| crystal | symmetry | system | method | remark | isotropic component of the aluminum-27 hyperfine interaction [MHz] | axial part b of the aluminum-27 hyperfine interaction (A∥ = A_iso + 2b) [MHz] |
|---|---|---|---|---|---|---|
| wurtzite aluminum nitride | No. 186 | beryllium–germanium complex (BeAl–GeAl), charge -1, spin 1/2, about Cs symmetry, nucleus: Al with 4 N at 1.86 to 1.90 Å, 3.16 Å from the atom with the most spin, mean of 2 alike | r²SCAN on HSE06 geometries | this charge is never the stable one; rough, as it's sensitive to the k-mesh; the isotropic part lacks core polarization | 14.1 | 1.45 |
| sapphire (aluminium oxide) | - | hafnium–zirconium complex (HfAl–ZrAl), charge +1, spin 1/2, about C3 symmetry, nucleus: Al with 6 O at 1.81 to 2.01 Å, 3.65 Å from the atom with the most spin, mean of 3 alike | r²SCAN on HSE06 geometries | the isotropic part lacks core polarization | 3.47 | 0.38 |